{"formula": "the gas-phase dissociative ionization e⁻ + ZrCpH3 → ZrH3⁺ + Cp + 2 e⁻", "xc": "ωB97M-V//ωB97X-D3(BJ)", "remark": "not checked against measurements", "thermodynamic threshold energy at 0 K [eV]": 12.09}
{"formula": "the gas-phase ion-pair formation e⁻ + W(CO)5 → W(CO)4⁻ + CO⁺ + e⁻", "xc": "r²SCAN-D4//ωB97X-D3(BJ)", "remark": "not checked against measurements", "thermodynamic threshold energy at 0 K [eV]": 13.75}
{"formula": "gas-phase dissociative electron attachment e⁻ + Hacac → CH3C(OH)CHCO + CH3⁻", "case": "parent molecule: acetylacetone (enol)", "xc": "CCSD(T)//ωB97X-D3(BJ)", "remark": "not checked against measurements", "thermodynamic threshold energy at 0 K [eV]": 3.72}
{"formula": "polar dissociation of an isolated SeH(NH₂) molecule to SeH⁻ and NH₂⁺ by electron impact", "xc": "r²SCAN-D4//ωB97X-D3(BJ)", "remark": "not checked against measurements", "thermodynamic threshold energy at 0 K [eV]": 11.16}
{"formula": "gas-phase dissociative electron attachment e⁻ + Mg(EtCp)2 → Mg(EtCp)⁻ + EtCp", "xc": "PBE0-D3(BJ)//ωB97X-D3(BJ)", "remark": "not checked against measurements", "thermodynamic threshold energy at 0 K [eV]": 2.32}
{"formula": "gas-phase reaction e + NiOF → NiF + O⁺ + 2e", "xc": "ωB97M-V//ωB97X-D3(BJ)", "remark": "not checked against measurements", "thermodynamic threshold energy at 0 K [eV]": 17.45}
{"formula": "gas-phase dissociative electron attachment e⁻ + Hf(CH2tBu)Cl3 → HfCl3 + CH2tBu⁻", "xc": "r²SCAN-D4//ωB97X-D3(BJ)", "remark": "not checked against measurements", "thermodynamic threshold energy at 0 K [eV]": 3.11}
{"formula": "gas-phase negative ion formation via e⁻ + MoH(CO) → Mo(CO) + H⁻", "xc": "B2GP-PLYP-D3(BJ)//ωB97X-D3(BJ)", "remark": "not checked against measurements", "thermodynamic threshold energy at 0 K [eV]": 2.30}
{"formula": "gas-phase dissociative ionization e⁻ + GaMe2(vinyl) → GaMe2⁺ + C2H3 + 2 e⁻", "xc": "CCSD(T)//ωB97X-D3(BJ)", "remark": "not checked against measurements", "thermodynamic threshold energy at 0 K [eV]": 9.63}
{"formula": "H⁻ + N₂H⁺ ion-pair channel of gas-phase N₂H₂ under electron impact", "case": "parent molecule: diazene", "xc": "PBE0-D3(BJ)//ωB97X-D3(BJ)", "remark": "not checked against measurements", "thermodynamic threshold energy at 0 K [eV]": 10.40}
{"formula": "gas-phase ion-pair formation e⁻ + SiH2MeCl → SiHMeCl⁺ + H⁻ + e⁻", "xc": "PBE0-D3(BJ)//ωB97X-D3(BJ)", "remark": "not checked against measurements", "thermodynamic threshold energy at 0 K [eV]": 10.45}
{"formula": "gas-phase dissociative ionization e⁻ + nBuSH → CH3CH2CH2CH2S + H⁺ + 2 e⁻", "case": "parent molecule: 1-butanethiol", "xc": "r²SCAN-D4//ωB97X-D3(BJ)", "remark": "not checked against measurements", "thermodynamic threshold energy at 0 K [eV]": 17.15}
{"formula": "the gas-phase ion-pair formation e⁻ + Mo(EtCp)2 → Mo(EtCp)⁺ (rearranged) + EtCp⁻ + e⁻", "xc": "PBE0-D3(BJ)//ωB97X-D3(BJ)", "remark": "not checked against measurements", "thermodynamic threshold energy at 0 K [eV]": 9.33}
{"formula": "gas-phase reaction e + CHF₂OCH₃ → CH₃OCF₂ + H⁺ + 2e", "case": "parent molecule: difluoromethyl methyl ether", "xc": "PBE0-D3(BJ)//ωB97X-D3(BJ)", "thermodynamic threshold energy at 0 K [eV]": 17.83}
{"formula": "gas-phase reaction e + BHBr₂ → BBr₂ + H⁺ + 2e", "xc": "CCSD(T)//ωB97X-D3(BJ)", "remark": "not checked against measurements", "thermodynamic threshold energy at 0 K [eV]": 17.99}
{"formula": "gas-phase ion-pair formation e⁻ + Ir(chd) → Ir⁻ + chd⁺ + e⁻", "case": "chd: 1,3-cyclohexadiene", "xc": "B2GP-PLYP-D3(BJ)//ωB97X-D3(BJ)", "remark": "not checked against measurements", "thermodynamic threshold energy at 0 K [eV]": 9.08}
{"formula": "F⁻ + CF₂ClCF₂⁺ ion-pair channel of gas-phase C₂F₅Cl under electron impact", "case": "parent molecule: chloropentafluoroethane", "xc": "CCSD(T)//ωB97X-D3(BJ)", "remark": "not checked against measurements", "thermodynamic threshold energy at 0 K [eV]": 10.94}
{"formula": "the gas-phase dissociative ionization e⁻ + CF3COOH → CF3⁺ + HOCO + 2 e⁻", "case": "parent molecule: trifluoroacetic acid", "xc": "ωB97M-V//ωB97X-D3(BJ)", "thermodynamic threshold energy at 0 K [eV]": 12.84}
{"formula": "gas-phase reaction e + WClBr₄ → WClBr₃ + Br⁺ + 2e", "xc": "r²SCAN-D4//ωB97X-D3(BJ)", "remark": "not checked against measurements", "thermodynamic threshold energy at 0 K [eV]": 14.03}
{"formula": "dissociative ionization of gas-phase VOCl₃ by electron impact to give VOCl₂⁺ + Cl + 2e⁻", "xc": "B2GP-PLYP-D3(BJ)//ωB97X-D3(BJ)", "remark": "not checked against measurements", "thermodynamic threshold energy at 0 K [eV]": 13.04}
{"formula": "the gas-phase dissociative ionization e⁻ + MnCp(NH2) → Mn(NH2) + Cp⁺ + 2 e⁻", "xc": "ωB97M-V//ωB97X-D3(BJ)", "remark": "not checked against measurements; a ground state's spin is unsure", "thermodynamic threshold energy at 0 K [eV]": 11.80}
{"formula": "electron-impact ion-pair formation from gas-phase Ta(CF₃)F₄ giving rearranged Ta(CF₃)F₃⁺ and F⁻", "xc": "r²SCAN-D4//ωB97X-D3(BJ)", "remark": "not checked against measurements", "thermodynamic threshold energy at 0 K [eV]": 9.50}
{"formula": "gas-phase dissociative electron attachment e⁻ + Ta(tBu)Cl4 → Ta(tBu)Cl3 + Cl⁻", "xc": "PBE0-D3(BJ)//ωB97X-D3(BJ)", "remark": "not checked against measurements", "thermodynamic threshold energy at 0 K [eV]": 0.15}
{"formula": "gas-phase ion-pair formation e⁻ + Hf(NMe2)2(OH)2 → Hf(NMe2)2(OH)⁺ + OH⁻ + e⁻", "xc": "ωB97M-V//ωB97X-D3(BJ)", "remark": "not checked against measurements", "thermodynamic threshold energy at 0 K [eV]": 9.61}
{"formula": "reaction AsH₂I(g) + e⁻ → AsHI⁻(g) + H(g)", "xc": "ωB97M-V//ωB97X-D3(BJ)", "remark": "not checked against measurements", "thermodynamic threshold energy at 0 K [eV]": 1.18}
{"formula": "gas-phase dissociative ionization e⁻ + ZrCl2(OiPr) → ZrCl2 + OiPr⁺ (rearranged) + 2 e⁻", "xc": "r²SCAN-D4//ωB97X-D3(BJ)", "remark": "not checked against measurements", "thermodynamic threshold energy at 0 K [eV]": 10.88}
{"formula": "gas-phase negative ion formation via e⁻ + CHF₂CHF → CHF₂CH + F⁻", "case": "parent molecule: 1,2,2-trifluoroethyl radical", "xc": "r²SCAN-D4//ωB97X-D3(BJ)", "remark": "not checked against measurements", "thermodynamic threshold energy at 0 K [eV]": 1.83}
{"formula": "reaction HfF₂(g) + e⁻ → HfF⁻(g) + F(g)", "xc": "PBE0-D3(BJ)//ωB97X-D3(BJ)", "remark": "not checked against measurements; the spin-orbit correction may lower a closed shell slightly too much", "thermodynamic threshold energy at 0 K [eV]": 6.36}
{"formula": "gas-phase dissociative electron attachment e⁻ + Sb(OEt) → Sb⁻ + OEt", "xc": "ωB97M-V//ωB97X-D3(BJ)", "remark": "not checked against measurements; a structure keeps a stray imaginary mode", "thermodynamic threshold energy at 0 K [eV]": 1.38}
{"formula": "the gas-phase ion-pair formation e⁻ + MoO2H → MoO2⁺ + H⁻ + e⁻", "xc": "PBE0-D3(BJ)//ωB97X-D3(BJ)", "remark": "not checked against measurements", "thermodynamic threshold energy at 0 K [eV]": 11.02}
{"formula": "the gas-phase dissociative electron attachment e⁻ + VOBr → VBr + O⁻", "xc": "CCSD(T)//ωB97X-D3(BJ)", "remark": "not checked against measurements; some of this molecule's thresholds have a large triples correction", "thermodynamic threshold energy at 0 K [eV]": 5.39}
{"formula": "gas-phase dissociative electron attachment e⁻ + Nb(NtBu)F → NbF⁻ + NtBu", "xc": "B2GP-PLYP-D3(BJ)//ωB97X-D3(BJ)", "remark": "not checked against measurements; a ground state's spin is unsure", "thermodynamic threshold energy at 0 K [eV]": 4.87}